Simulation summary

Formula, Space group, Case, Method, Volume [Å³/atom]
cesium iron indium fluoride CsFeInF₆, #74, -, PBE+U, 18.6
CoCuAl6, P-6m2, at 2.5 GPa, PET-OMAD-S (machine-learned potential), 14.2